Computed values

| compound | symmetry | system | theory | remark | bulk modulus B_0 [GPa] |
|---|---|---|---|---|---|
| Sc2AsBi | P4/mmm | - | MACE-MPA-0 (machine-learned potential) | - | 70 |
| Y2Hf3NbRh6 | I4mm | - | PET-OMat-S (machine-learned potential) | - | 129 |
| Ge3SeTe2 | P3m1 | - | GGA-PBEsol | - | 46 |
| Al₅Co₂Ta | #139 | - | r²SCAN | - | 161 |
| TaBa₂O₄ | #139 | - | GGA-PBEsol | - | 126 |
| Sc₄Sr₃O₉ | #146 | - | rigid-ion Morse (force field) | doubtful | 132 |
| Sc₂GeTe | #156 | P3m1 ordering, 38% unlike pairs | MACE-MPA-0 (machine-learned potential) | - | 61 |
| CuCo₄Ta | #216 | - | EAM (force field) | - | 169 |
| Sn₂Mn₅Si | #65 | - | PET-OMat-S (machine-learned potential) | - | 153 |
| GdNaSe₂ | #166 | - | PET-OMat-S (machine-learned potential) | - | 38 |
| InAlPSb | P3m1 | on the lattice of InGaPSb | BEEF-vdW | - | 50 |
| NiPdPtFe₅ | #74 | - | MACE-MPA-0 (machine-learned potential) | - | 164 |